Simulation summary

formula	symmetry	theory	resistivity at 300 K of a square wire 8 nm wide [μΩ cm]
NaCl-type neodymium monoselenide	-	PBEsol	34.6
lithium copper silicide (LiCu2Si)	Fm-3m	PBEsol	15.9
titanium oxide (Ti3O)	P-31c	PBEsol	72.3
scandium tantalum nitride (Sc4TaN5)	Immm	PBEsol	28.0
FeB-type titanium monosilicide	-	PBEsol	55.3
vanadium gallium carbide (V6GaC4)	Cmcm	PBEsol	53.7
yttrium nitride (Y4N3)	R-3m	PBEsol	36.0
yttrium zirconium nitride (YZrN2)	R-3m	PBEsol	26.7
intermetallic Li4Sn	R-3m	PBEsol	47.7
strontium gallium germanide (SrGaGe)	P6_3/mmc	PBEsol	100.6
zirconium aluminum nitride (Zr4AlN2)	Cmcm	PBEsol	26.0
indium niobium sulfide (InNbS2)	P-6m2	PBEsol	70.8
Sc6Te2S	P21/c	PBEsol	192.5
hexagonal vanadium diboride	-	PBEsol	13.8
scandium titanium nitride (ScTi2N3)	C2/m	PBEsol	29.8
YAgBi2	P4/nmm	PBEsol	41.6
LiPd6Te	I4/mmm	PBEsol	26.5
Laves phase Bi2K	-	PBEsol	46.5
Sc3GaN2	P63/mmc	PBEsol	32.1
K3In4Bi4	C2/m	PBEsol	151.2
neodymium rhenium germanide (NdRe2Ge2)	C2/m	PBEsol	77.1
intermetallic Ba2Bi3	Immm	PBEsol	45.6
yttrium indium nitride (Y3InN2)	P6_3/mmc	PBEsol	29.8
palladium indium arsenide (Pd5InAs)	P4/mmm	PBEsol	37.8